First-principles data

- vacancy-ordered double perovskite Cs2TeI6: r2SCAN+D3(BJ)-ATM E_form -1.20 eV per atom
- Ir3YB2 in P6/mmm: DFT (PBEsol) phonon-limited in-plane resistivity ρab at 300 K 78.51 μΩ-cm, phonon-limited electrical resistivity ρc at 300 K 22.77 μΩ-cm, λep 0.866, electron mean free path at 300 K 4.504 nm
- Cu2Ca2AsSb in Amm2: DFT (PBEsol) cell volume per atom 21.0 Å³/atom
- SnMg3SrN4 in Cm: r2SCAN meta-GGA lowest zone-center optical phonon frequency (negative if imaginary) 63.63 cm^-1, mean electronic dielectric constant ε∞ 5.681, static refractive index n(0) averaged over directions 2.383
- Al2BaS2Se2 in Cccm: AK13 electron effective mass m* 0.71 m₀
- In2AlMg in I-4m2, +3% biaxial strain in the (001) plane: TM density of states N(E) averaged over approximately EF ± 0.2 eV 0.402 states/eV per atom, mean magnitude of the group velocity on the Fermi surface 12.35 10⁵ m/s, average in-plane stress (tensile positive) 1.167 GPa
- CoCrNb in Imma: r2SCAN meta-GGA (remark: without LO-TO splitting) top zone-centre optical mode 326 cm^-1
- PdSiS4 in C2/m: r2SCAN+D3(BJ) cell volume per atom 18.5 Å³/atom
- Al2CuMo in P4/mmm: PET-OMat-S (machine-learned potential) K0 147 GPa
- Ni2PtPdGeSi in P4mm: DFT (PBEsol) C33 358.1 GPa, C44 62.82 GPa, Poisson's ratio (Voigt–Reuss–Hill average) 0.357, longitudinal wave speed cL in a polycrystal 5.170 km/s, transverse elastic wave velocity in the polycrystal 2.440 km/s, Debye temperature from elastic wave velocities 348.6 K
- Zn2SnCdTe4 in I-4, -1.5% uniaxial strain along [001]: r2SCAN meta-GGA computed Eg^dir 1.570 eV
- Hg2MgS3 in Cc, +1.2% uniaxial strain along [010]: r2SCAN meta-GGA (remark: without LO-TO splitting) top zone-centre optical mode 345 cm^-1